Computed values

With r²SCAN, of the electrons alone, at long wavelengths, we obtain for BaThN2 [P63/mmc] a refractive index of 2.810 and a double refraction of 0.034.
Calculations on CsBiMo<sub>2</sub>O<sub>8</sub> [No. 164] with r²SCAN, of the electrons alone, at long wavelengths yield a refractive index of 1.800 and a double refraction of 0.135.
Calculations on LiSbO<sub>3</sub> [No. 52] with r²SCAN, of the electrons alone, at long wavelengths yield a refractive index of 1.883 and a double refraction of 0.129.
With PBEsol, of the electrons alone, at long wavelengths, we obtain for TlGe<sub>2</sub>SbSe<sub>6</sub> [No. 1] a refractive index of 3.340 and a double refraction of 0.598.
With r²SCAN, of the electrons alone, at long wavelengths, we obtain for AgPbMgF<sub>5</sub> [No. 60] a refractive index of 1.757 and a double refraction of 0.048.
With PBEsol, of the electrons alone, at long wavelengths, we obtain for Li<sub>2</sub>SO<sub>4</sub> [No. 70] a refractive index of 1.599 and a double refraction of 0.032. As measured, Li2SO4 (P21/c) has a size of the birefringence of 0.01 (at 589 nm). As measured, Li2SO4 (phase not stated) has a refractive index of 1.465 (single value listed).
Calculations on NaLiCu2O4 [P-1] with PBEsol, of the electrons alone yield a refractive index of 2.567 and a double refraction of 1.354.
With r²SCAN, of the electrons alone, at long wavelengths, we obtain for Cs3GaO6W [No. 2] a refractive index of 1.604 and a double refraction of 0.035.
Calculations on KTiF<sub>5</sub> [No. 83] with r²SCAN, of the electrons alone, at long wavelengths yield a refractive index of 1.461 and a double refraction of 0.007.
Calculations on CsNbN2 [I-42d] with r²SCAN, of the electrons alone, at long wavelengths yield a refractive index of 2.554 and a double refraction of 0.002.
Calculations on TaOCl<sub>2</sub> [No. 12] with HSE06, of the electrons alone, at long wavelengths yield a refractive index of 1.972 and a double refraction of 0.582.
Calculations on Sr<sub>2</sub>CdO<sub>2</sub>Cl<sub>2</sub> [No. 12] with r²SCAN, of the electrons alone, at long wavelengths yield a refractive index of 1.808 and a double refraction of 0.028.
Calculations on ThNBr [No. 129] with r²SCAN, of the electrons alone, at long wavelengths (remark: relaxed again to a c axis 8% longer than its try's) yield a refractive index of 2.320 and a double refraction of 0.246.
With r²SCAN, of the electrons alone, at long wavelengths, we obtain for BiGaO3 [R3c] a refractive index of 2.350 and a double refraction of 0.066.
Calculations on ZrS<sub>3</sub> [No. 11] with r²SCAN, of the electrons alone, at long wavelengths yield a refractive index of 2.571 and a double refraction of 0.622.
With r²SCAN, of the electrons alone, at long wavelengths, we obtain for RbCaRhH<sub>6</sub> [No. 216] a refractive index of 1.879 and a double refraction of 0.000.
Calculations on AlB2BiO6 [No. 5] with HSE06, of the electrons alone, at long wavelengths yield a refractive index of 1.656 and a double refraction of 0.131.
Calculations on RbMgAlF<sub>6</sub> [No. 74] with r²SCAN, of the electrons alone, at long wavelengths yield a refractive index of 1.385 and a double refraction of 0.006.
Calculations on CsZnSb(SO<sub>4</sub>)<sub>3</sub> [No. 173] with r²SCAN, of the electrons alone, at long wavelengths yield a refractive index of 1.652 and a double refraction of 0.027.
Calculations on NaBrCl<sub>2</sub> [No. 166] with r²SCAN, of the electrons alone, at long wavelengths yield a refractive index of 1.753 and a double refraction of 0.738.
Calculations on Na<sub>13</sub>Mg<sub>4</sub>(CO<sub>3</sub>)<sub>8</sub>Cl<sub>5</sub> [No. 196] with r²SCAN, of the electrons alone, at long wavelengths yield a refractive index of 1.543 and a double refraction of 0.000.
With r²SCAN, of the electrons alone, at long wavelengths, we obtain for K2Ge(IO3)6 [P3] a refractive index of 1.769 and a double refraction of 0.079.
With r²SCAN, of the electrons alone, at long wavelengths, we obtain for thortveitite-type Ca<sub>2</sub>As<sub>2</sub>O<sub>7</sub> a refractive index of 1.700 and a double refraction of 0.045.
With r²SCAN, of the electrons alone, at long wavelengths, we obtain for Sr<sub>2</sub>TiGeO<sub>6</sub> [No. 123] a refractive index of 2.189 and a double refraction of 0.024.
With r²SCAN, of the electrons alone, at long wavelengths, we obtain for InS [No. 166] a refractive index of 3.330 and a double refraction of 0.584.
With r²SCAN, of the electrons alone, at long wavelengths, we obtain for Li<sub>3</sub>Sc(BO<sub>3</sub>)<sub>2</sub> [No. 147] a refractive index of 1.727 and a double refraction of 0.072.
Calculations on Ra<sub>3</sub>Al<sub>2</sub>N<sub>4</sub> [No. 52] with PBEsol, of the electrons alone, at long wavelengths yield a refractive index of 2.655 and a double refraction of 0.127.
Calculations on Li2MgGeS4 [Pmn21] with r²SCAN, of the electrons alone yield a refractive index of 2.021 and a double refraction of 0.054.
Calculations on PbClF [No. 216] with PBEsol, of the electrons alone yield a refractive index of 2.025 and a double refraction of 0.000. Measurements on PbClF (matlockite, P4/nmm) find a refractive index of 2.1 (at 589 nm).
With r²SCAN, of the electrons alone, at long wavelengths, we obtain for KNaTiO<sub>3</sub> [No. 15] a refractive index of 1.767 and a double refraction of 0.235.
With r²SCAN, of the electrons alone, at long wavelengths, we obtain for InO(OH) [No. 31] a refractive index of 1.962 and a double refraction of 0.017.
With r²SCAN, of the electrons alone, at long wavelengths, we obtain for TiPN<sub>3</sub> [No. 9] a refractive index of 2.334 and a double refraction of 0.186.